{"compound": "(101)-oriented YbAu2Si2 surface", "space_group": "I4/mmm, tetragonal", "system": "half a plane of Yb termination above Au", "method": "r2SCAN", "half the trace of the surface stress tensor (tensile positive) [N/m]": 0.6}
{"compound": "Ag0.5Cu0.5InSe2", "space_group": "I-42d", "system": "random alloy", "method": "r²SCAN+rVV10", "volume [Å³/atom]": 25.8}